DFT results

crystal & space group & case & theory & result \\
\hline
In$_{2}$Ga$_{2}$P$_{3}$As & Cmm2, #35 & - & MACE-MPA-0 (machine-learned potential) & elastic Debye temperature 306.5 K \\
Pd$_{3}$Pt$_{2}$NiSiGe$_{2}$ & Pm, #6 & - & MACE-MPA-0 (machine-learned potential) & bulk modulus 164 GPa \\
ullmannite-type NiSbSe & - & (001) surface, 9.0 Å thin film & WC & density of states within about 0.2 eV of the Fermi level 0.448 states/eV per atom \\
Bi$_{2}$Sb$_{2}$S$_{3}$Te$_{3}$ & Cm, #8 & - & HSE06 hybrid DFT & computed smallest direct gap 0.392 eV \\
Ge$_{3}$TiO$_{8}$ & C2/m, #12 & Bi$_{Ge}$ center (site 1 of 2), 11.1% Bi substitution & r2SCAN meta-GGA & computed gap between filled and empty levels 0.000 eV \\
Zn$_{5}$S$_{4}$Te & I-4m2, #119 & (100) surface, 7.8 Å thin film & HSE06 hybrid DFT & ionization energy 5.58 eV \\
Ga$_{5}$P$_{3}$As$_{2}$ & R3m, #160 & - & PET-OMAD-S+D3(BJ) (machine-learned potential) & formation energy -0.33 eV per atom \\
Zr$_{2}$Se$_{3}$S & Cm, #8 & - & PBE+D3(BJ) & volume 23.6 Å³ per atom \\